First-principles data

## Hg4SSeTe2 [P-42m], same cell size and shape as Cd4SSeTe2
r2SCAN results
mean distance to the nearest neighbour: 2.660 Å
mean distance from the Hg site to its 4 nearest neighbours: 2.723 Å

## Ru<sub>2</sub>W<sub>3</sub>CN<sub>4</sub> [P3m1], using the Ti<sub>2</sub>W<sub>3</sub>CN<sub>4</sub> cell parameters
r2SCAN results
mean distance to the nearest neighbour: 2.090 Å
mean distance from the Ru site to its 6 nearest neighbours: 2.228 Å

## Ga2S2Se [Cc]
HSE06 results
remark: doubtful: two programs disagree under PBEsol
mean distance to the nearest neighbour: 2.277 Å
shortest distance from Ga to its first shell of neighbours: 2.208 Å

## Cs<sub>2</sub>Pd<sub>2</sub>PtSe<sub>4</sub> [Fmmm], (010) plane strained biaxially by +1.5%, remaining dimensions unchanged
r2SCAN results
mean distance to the nearest neighbour: 2.779 Å
shortest distance from Cs to its first shell of neighbours: 3.845 Å
longest distance from Cs to its first shell of neighbours: 4.411 Å

## MgCdSnS<sub>3</sub> [P3m1], (11-20) plane strained biaxially by +1%, remaining dimensions unchanged
HSE06 results
mean distance to the nearest neighbour: 2.727 Å
shortest distance from Mg to its first shell of neighbours: 2.657 Å
longest distance from Mg to its first shell of neighbours: 2.702 Å

## Mg<sub>4</sub>CuGa [I422], (100) plane strained biaxially by +3%, remaining dimensions unchanged
r2SCAN results
mean distance to the nearest neighbour: 2.777 Å
shortest distance from Cu to its first shell of neighbours: 2.664 Å
longest distance from Cu to its first shell of neighbours: 2.845 Å

## YCo4Ga [F-43m], -3% uniaxial strain along [001], other dimensions held
r2SCAN results
mean distance to the nearest neighbour: 2.548 Å
shortest distance from Co to its first shell of neighbours: 2.416 Å
longest distance from Co to its first shell of neighbours: 2.466 Å

## ZnAl<sub>2</sub>Te<sub>4</sub> (zinc aluminum telluride) [I-4], using the CdAl<sub>2</sub>Te<sub>4</sub> cell parameters
PBEsol results
mean distance to the nearest neighbour: 2.660 Å
mean distance from the Zn site to its 4 nearest neighbours: 2.685 Å